Calculated properties

| Compound | Symmetry | System | Functional | Result |
|---|---|---|---|---|
| Cs₂LiSbF₆ | P4/nmm | - | HSE06 | calculated band gap 6.23 eV |
| RaPbSe₂ | R-3m | - | r2SCANh | calculated Eg^dir 2.37 eV; density 7.11 g/cm3; signed distance to the hull of all other phases (positive above) 37 meV atom⁻¹ |
| MgVB₄ | Pmmm | no spin | r²SCAN | modulus of rigidity (G) 218 GPa; tensile modulus 491 GPa |
| AlZrBO₅ | C2/c | - | PBE | formation energy from the elements -2.88 eV per atom |
| BaSrRu₄As₄ | P4/mmm | - | r²SCAN | magnetic moment per atom 0.00 μ_B/atom |
| Na2SeO4 | Fd-3m | - | r²SCAN | magnetic moment per atom 0.00 μ_B/atom |
| KYBe₄N₄ | I4/mcm | temperature: 1600 | PET-MAD, by classical dynamics at 300 K | linear thermal expansion coefficient at 300 K from molecular dynamics with a universal interatomic potential 17.4 10⁻⁶/K |
| HgTa2Se4 | Imm2 | - | r2SCAN+rVV10 | density 7.76 g/cm3; signed distance to the hull of all other phases (positive above) 66 meV atom⁻¹; energy of cohesion 4.77 eV per atom |